DFT results

formula  space group  system  theory  remark  result  observed
δ-Y2S3  P21/m  (001) surface, terminated by YS over S, from the bulk band edges  HSE06  -  electron affinity 3.32 eV  -
rhombohedral TaSe2  R3m  layer: kind 1 of 2  r2SCAN+rVV10  -  energy of exfoliation 24.4 meV/Å²; exfoliation energy 85 meV per atom; monolayer DOS at E_F 0.57 per eV per atom; Φ_monolayer 4.78 eV; single-layer thickness (outermost atoms, center to center) 3.26 Å  -
tetragonal Ba3Zr2O7  I4/mmm  aluminum on the zirconium site (Al(Zr)), under the most favorable growth conditions for the defect  r2SCAN with HSE06 band edges  further charges may be stable  defect formation energy ΔH_D,q (q = +1, E_F = E_V) 0.70 eV; defect formation energy ΔH_D,q (q = 0, E_F = E_V) 1.44 eV; defect formation energy ΔH_D,q (q = -1, E_F = E_V) 2.60 eV  -
cubic ordered Ba0.25Sr0.75O  Pm-3m  (210) surface, terminated by BaSrO2 over Sr2O2, from the bulk band edges  r²SCAN  -  electron affinity 0.33 eV  -
Li7TaO6  R3  -  r²SCAN  -  atomic volume 9.1 Å3/atom  -
zircon-type ZrSiO4  -  nitrogen on the oxygen site next to nitrogen on the oxygen site (N(O)–N(O))  HSE06  the host may rearrange around N_O–N_O(+3)  metastable transition level ε(3+/2+) measured from the VBM 2.04 eV; metastable transition level ε(3+/2+) measured down from the CBM 4.41 eV  -
monoclinic PdP2O6  C2/c  palladium monovacancy (V(Pd))  r2SCAN with HSE06 band edges  The perfect crystal gains by a distortion that a defect or a carrier set off in another calculation, so it is probably unstable at 0 K, and these numbers are for the undistorted form  transition level ε(-/2-) measured from the VBM 1.90 eV; transition level ε(-/2-) measured down from the CBM 2.00 eV  -
monoclinic Cu2In2SeS3  C2  magnesium on the indium site (Mg(In))  r2SCAN with HSE06 band edges  -  transition level ε(0/-) measured from the VBM 0.05 eV; transition level ε(0/-) measured down from the CBM 1.04 eV  -
orthorhombic Fe3Pd2Pt  Cmmm  (131) surface, terminated by Fe3Pd2Pt over Fe3Pd2Pt  r²SCAN  -  E_surf 1.83 J/m2  -
pyrite-type CdS2  Pa-3  N on S's site  r2SCAN with HSE06 band edges  further charges may be stable  transition level ε(+/-) measured from the VBM 0.09 eV; transition level ε(+/-) measured down from the CBM 2.11 eV  -
Ba5Cr5O14  P-3m1  (10-10) surface, ending in Ba2CrO2 over O  r²SCAN  -  E_surf 1.04 J/m2  -
monoclinic ZnSeO3·H2O  P21/c  -  r2SCAN+rVV10  -  energy above the convex hull 4 meV per atom; cohesive energy per atom 3.73 eV/atom; density ρ 4.06 g cm⁻³  density 3.83 g/cm³ (monoclinic)